First-principles data

formula, space group, system, theory, remark, result, expt.
tetragonal GaSb, I-4m2, P = 1.5 GPa, LAK, -, electronic density of states near the Fermi level (within about 0.2 eV) 0.338 states/eV per atom; average vF 13.31 10⁵ m/s, -
rhombohedral InGaCuO4, R3m, -, DFT (PBE), -, electronic density of states near the Fermi level (within about 0.2 eV) 0.304 states/eV per atom; DOS spin polarization near EF -88.51 %; largest single-site spin moment (m_max) 0.617 μB, -
orthorhombic CoAuRuAl, Pmmm, P = 9 GPa, DFT (PBEsol), -, electronic density of states near the Fermi level (within about 0.2 eV) 1.090 states/eV per atom; average vF 2.303 10⁵ m/s; DOS spin polarization near EF -49.55 %; largest single-site spin moment (m_max) 1.497 μB, -
tetragonal MnCoAl2, P4/mmm, -, DFT (r2SCAN), -, electronic density of states near the Fermi level (within about 0.2 eV) 0.342 states/eV per atom; average vF 5.012 10⁵ m/s; DOS spin polarization near EF -8.41 %; largest single-site spin moment (m_max) 2.794 μB, -
CrFeSb2, P-3m1, -, DFT (PBEsol), -, electronic density of states near the Fermi level (within about 0.2 eV) 0.793 states/eV per atom; average vF 3.030 10⁵ m/s; DOS spin polarization near EF 56.15 %; largest single-site spin moment (m_max) 2.456 μB, -
orthorhombic Ti3VSi2Ge2, Pmmm, -, revPBE, -, electronic density of states near the Fermi level (within about 0.2 eV) 0.674 states/eV per atom, -
rhombohedral Fe6GeAs, R-3m, lattice parameters set to Ru6GeAs values, DFT (PBE), -, electronic density of states near the Fermi level (within about 0.2 eV) 0.984 states/eV per atom; DOS spin polarization near EF -55.00 %; largest single-site spin moment (m_max) 2.740 μB, -
tetragonal Sr2TaSnO6, P4/mmm, P = 5 GPa, WC, -, electronic density of states near the Fermi level (within about 0.2 eV) 0.393 states/eV per atom, -
TiNb3C2N2, P-6m2, -, DFT (r2SCAN), -, electronic density of states near the Fermi level (within about 0.2 eV) 0.405 states/eV per atom; shear modulus (VRH average) 127.4 GPa; E_VRH 335.5 GPa; stiffness matrix element C11 567.0 GPa; stiffness matrix element C12 183.6 GPa; stiffness matrix element C13 153.6 GPa, -
monoclinic PtPdNi2Ge4, Pm, biaxially strained by +2% in the (001) plane, rSCAN, -, electronic density of states near the Fermi level (within about 0.2 eV) 0.254 states/eV per atom, -
orthorhombic TaOS, Pmn21, P = 3 GPa, DFT (PBEsol), -, electronic density of states near the Fermi level (within about 0.2 eV) 0.527 states/eV per atom, -
L10 CoPd, -, -, DFT (LDA), -, electronic density of states near the Fermi level (within about 0.2 eV) 1.207 states/eV per atom; average vF 3.440 10⁵ m/s; DOS spin polarization near EF -73.32 %; largest single-site spin moment (m_max) 1.734 μB, "CoPd (phase not stated): ordered moment = 1.97 μB (for Co, neutron diffraction)"
MoPt2-type VNi2, -, -, DFT (PBEsol), -, electronic density of states near the Fermi level (within about 0.2 eV) 0.852 states/eV per atom; average vF 3.502 10⁵ m/s, -
gamma′-AlPt3, -, -, DFT (PBEsol), -, electronic density of states near the Fermi level (within about 0.2 eV) 0.656 states/eV per atom; average vF 3.868 10⁵ m/s, -
Nb5C2Ge2Sn, R3m, -, DFT (r2SCAN), -, electronic density of states near the Fermi level (within about 0.2 eV) 0.723 states/eV per atom, -
trigonal TiMoSe3Te, P3m1, -, PBE+rVV10L, -, electronic density of states near the Fermi level (within about 0.2 eV) 0.314 states/eV per atom, -
orthorhombic MgCuPCl, Pmm2, -, DFT (PBEsol), -, electronic density of states near the Fermi level (within about 0.2 eV) 0.258 states/eV per atom; average vF 4.737 10⁵ m/s, -
ThCr2Si2-type SrPd2Sb2, -, -, DFT (r2SCAN), -, electronic density of states near the Fermi level (within about 0.2 eV) 0.356 states/eV per atom, -
tetragonal HfZrC2, P4/mmm, -, DFT (PBE), -, electronic density of states near the Fermi level (within about 0.2 eV) 0.140 states/eV per atom; shear modulus (VRH average) 171.9 GPa; E_VRH 413.3 GPa; stiffness matrix element C11 455.2 GPa; stiffness matrix element C12 134.0 GPa; stiffness matrix element C13 104.4 GPa, -
trigonal NbSiC2, P3m1, biaxially strained by +1% in the (0001) plane, DFT (PBEsol), -, electronic density of states near the Fermi level (within about 0.2 eV) 0.349 states/eV per atom; total energy per atom referenced to zero strain 2.272 meV atom⁻¹; ⟨σ∥⟩ (tension positive) 3.396 GPa, -
monoclinic MoReSe4, Cm, -, PBE+D3(BJ), -, electronic density of states near the Fermi level (within about 0.2 eV) 0.414 states/eV per atom, -
tetragonal LiPt6Pd, P4/mmm, "ε_[001] = -3%, uniaxial", PW91, -, electronic density of states near the Fermi level (within about 0.2 eV) 1.042 states/eV per atom, -
Ti2PdZn, P4/mmm, -2% biaxial strain in the (001) plane, DFT (PBEsol), -, electronic density of states near the Fermi level (within about 0.2 eV) 1.047 states/eV per atom; average vF 2.514 10⁵ m/s; total energy per atom referenced to zero strain 3.934 meV atom⁻¹; ⟨σ∥⟩ (tension positive) -1.992 GPa, -
monoclinic RbFePBr, Cc, -, DFT (LDA), doubtful, electronic density of states near the Fermi level (within about 0.2 eV) 0.643 states/eV per atom, -
monoclinic PtPdS4, P2/m, -, DFT (PBE), -, electronic density of states near the Fermi level (within about 0.2 eV) 0.194 states/eV per atom, -
hexagonal WAs, P63mc, -, DFT (PBEsol), -, electronic density of states near the Fermi level (within about 0.2 eV) 0.965 states/eV per atom; average vF 3.456 10⁵ m/s, -
trigonal TiSi2TaC4, P3m1, "under uniaxial strain of +3% in the [0001] direction, other dimensions fixed", DFT (PBE), -, electronic density of states near the Fermi level (within about 0.2 eV) 0.283 states/eV per atom; total energy per atom referenced to zero strain 11.30 meV atom⁻¹; uniaxial stress (tension positive) 10.11 GPa, -
orthorhombic FeCoNi2, Cmmm, lattice parameters set to FeCoPt2 values, rSCAN, -, electronic density of states near the Fermi level (within about 0.2 eV) 0.683 states/eV per atom; average vF 4.124 10⁵ m/s; DOS spin polarization near EF -54.59 %; largest single-site spin moment (m_max) 3.254 μB, -
Au3CuSn4, C2/m, -, DFT (PBE), -, electronic density of states near the Fermi level (within about 0.2 eV) 0.345 states/eV per atom, -
monoclinic Sn2PbSi5, Pm, biaxially strained by +3.6% in the (001) plane, DFT (PBE), -, electronic density of states near the Fermi level (within about 0.2 eV) 0.055 states/eV per atom; total energy per atom referenced to zero strain 25.48 meV atom⁻¹; ⟨σ∥⟩ (tension positive) 4.038 GPa, -
cubic Si7C, P-43m, -, GFN1-xTB (tight binding), -, electronic density of states near the Fermi level (within about 0.2 eV) 0.200 states/eV per atom; shear modulus (VRH average) 52.24 GPa; E_VRH 134.6 GPa; stiffness matrix element C11 155.0 GPa; stiffness matrix element C12 81.31 GPa; stiffness matrix element C44 66.03 GPa, -
HfNbRu2Mo4, P4/mmm, -, rSCAN, -, electronic density of states near the Fermi level (within about 0.2 eV) 1.029 states/eV per atom, -